Simulation summary

formula	space group	system	theory	result
SrCaF4	P4/mmm	Bi substituting for Ca, 1 in 4	PBE	substitutional energy 7.0 eV
Cu₂ScGaO₄	P-3m1, no. 164	-	PBEsol	enthalpy of formation -1.9 eV/atom